DFT results

[PBEsol at r²SCAN's lattice] diamond cubic Si, O interstitial adjacent to a substitutional In impurity (O_i–In_Si), q = +1, point group Cs (remark: the structure may be metastable in r2SCAN): mean distance from O to 2 Si neighbours (for the defect's O, 64-site cell, one k-point) = 1.668 Å